Task: estimate the r2SCAN+rVV10 result for the etch step (*O)2Si(CH3)2 + HF(g) + HF(g) → (*O)SiF(CH3)2 + *OH + HF(g) (HF breaking the Si-O back bond, with a second HF as the proton's relay) on amorphous SiO2 with 4.1 Si-CH3 per nm² (at the Si that starts bonded to O at 1.64, O at 1.65, C at 1.84 and C at 1.85 Å, whose 1.65 Å bond breaks, 1.45 nm² cell) (remark: one patch of a glass that a learned potential made; one site of one small amorphous model).
Answer: vibrational zero-point correction to ΔE‡ with respect to the pre-reaction adsorption complex 0.03 eV, ZPE correction to ETS (referenced to the separated reactants) 0.19 eV and zero-point contribution to the pre-reaction co-adsorption energy of the two molecules 0.16 eV

Task: estimate the r2SCAN+rVV10 result for the etch step (*Si)2(*SiF)Si• + HCl(g) → (*Si)2(*SiF)SiCl + H(g) (the dangling bond taking Cl from HCl) on dimerized Si(100)-(2×1) with one terminal Si-F bond per dimer atom (1.18 nm² slab model).
Answer: vibrational zero-point correction to ΔE‡ with respect to the pre-reaction adsorption complex -0.17 eV, ZPE correction to ETS (referenced to the separated reactants) -0.12 eV, zero-point energy correction to the adsorption energy prior to reaction 0.05 eV and ZPVE term in ΔEr (sep. reactants → sep. products) -0.14 eV